Calculated properties

Formula; Space group; Functional; Result; expt.
CuAu12Zn3; P4/mmm; DFT (r2SCAN); "states at the Fermi level per eV per atom of its element (Cu 3d) 0.067; states at the Fermi level per eV per atom of its element (Au 5d) 0.11; states at the Fermi level per eV per atom of its element (Zn 3d) 0.003"; -
SrMg5Bi4; P-3m1; r2SCAN+rVV10 shifted to the HSE06 gap; "refractive index at 589 nm (across c) 4.39; refractive index at 589 nm (along c) 4.50"; -
CoSc2O4; Fd-3m; r2SCAN+U shifted to the HSE06 gap; "refractive index at long wavelengths 1.97; electronic permittivity 3.90; refractive index at 589 nm 2.01; Abbe number 35; onset of direct absorption at 1 per μm 4.95 eV; theoretical onset above band gap 0.17 eV"; -
UNi4Al; F-43m; DFT (r2SCAN); "interband ε2 (0.5 eV) 66; interband ε2 (0.75 eV) 40; interband ε2 (1 eV) 41; interband ε2 (1.25 eV) 45; interband ε2 (1.5 eV) 26; interband ε2 (2 eV) 22"; -
KCeSe2; R-3m; r2SCAN+rVV10; "mean Bader basin volume (K) 21.7 Å³; mean Bader basin volume (Ce) 21.6 Å³; mean Bader basin volume (Se) 40.6 Å³"; -
Ba2RhPdZn6; Fm-3m; DFT (r2SCAN); "unscreened plasma energy of free electrons 3.54 eV; lowest plasmon 1.20 eV; width of clear window above plasmon 0.00 eV; sunlight absorbed by an opaque piece 56 %; daylight through a 10 nm film 35 %; mean interband ε2 from 800 to 2500 nm 12"; -
Ba3Po2Se; P-3m1; r2SCAN + spin-orbit coupling; r2SCAN gap with the coupling 1.09 eV; -
In3UCl7; Cm; r2SCAN+U; site moments (U) 1.89 μB; -
ordered La2SbTe0.5S0.5; Imma; r2SCAN+rVV10; "absorption of a small sphere in water (400 to 700 nm) 11 μm²/μm³; absorption of a small sphere in water (700 to 1350 nm) 15 μm²/μm³"; -
ordered Nb2Ga0.5Al0.5C; P-6m2; DFT (r2SCAN); "electrons per atom (filled shells, Al 3p) 2.1; band centre from the Fermi level (filled shells, Al 3p) -2.99 eV; electrons per atom (filled shells, C 2p) 3.1; band centre from the Fermi level (filled shells, C 2p) -4.73 eV"; -
SrLuCuS3; Cmcm; DFT (r2SCAN); "mean Bader charge (Sr) 1.56 e; mean Bader charge (Lu) 1.97 e; mean Bader charge (Cu) 0.39 e; mean Bader charge (S) -1.30 e"; -
Sr4Ag; Fdd2; DFT (r2SCAN); nearest neighbours (Sr–Ag) 3.14 Å; -
K6TeO6; R-3; DFT (r2SCAN); "electron mass (in the ab plane) 0.50 m_e; electron mass (along c) 0.48 m_e"; -
Co2SnAs; P2_1/c; DFT (r2SCAN); magnetic moment 0.00 μB per atom; -
La3SnC; Pm-3m; DFT (r2SCAN); bulk modulus 66 GPa; -
NiS2; Pnnm; DFT (r2SCAN); bulk modulus 94 GPa; NiS2 (vaesite, Pa-3): bulk modulus 109 GPa (isothermal, linear P-V fit to 4 GPa, static compression)